Computed values

Calculations on GeInTe3 [P-31m, no. 162] with DD-RSH-CAM with spin-orbit coupling yield a calculated band gap of 1.03 eV.
Calculations on Ag6Si2Sr [P4/mmm, no. 123] with r2SCAN+rVV10 yield a mean atomic volume of 18.7 A^3/atom.
Calculations on MgSc2Te4 [C2/m, no. 12] with HSE06 yield a calculated minimum direct band gap of 1.35 eV, a calculated electronic band gap Eg with SOC included of 0.98 eV, a density of 5.10 g/cm3 and an energy relative to the most stable decomposition products of 1 meV per atom.
With r2SCAN+rVV10, we obtain for AgCdInPo3 [Cm, no. 8] a magnetic moment per atom of 0.00 μB/atom.
Calculations on SrPd2Ga2 [P4/nmm] with r²SCAN yield a rigidity modulus of 21 GPa and a modulus of elasticity in tension of 58 GPa.
Calculations on the (100) surface of Cd2PSb3Sn2 [C2, no. 5] with r2SCAN+rVV10 yield a surface formation energy of 0.58 J/m^2.
With r2SCAN+U+rVV10, we obtain for Br16Cl8Mo7Te [Cm, no. 8] (remark: the magnetic order is undecided) a max. atomic moment of 2.13 μ_B, a saturation magnetisation μ_0M_s of 0.03 T and a FM stabilisation energy against the most favourable competing order of -102 meV per magnetic atom.
With r²SCAN, we obtain for an interstitial nitrogen atom (N_i) in MoPd12 [Im-3, no. 204] a N binding energy (one added atom) of -1.36 eV, an effective volume of one added nitrogen atom of 11.8 Å3 and a change in total magnetic moment of the cell on adding one N atom of 0.00 μ_B.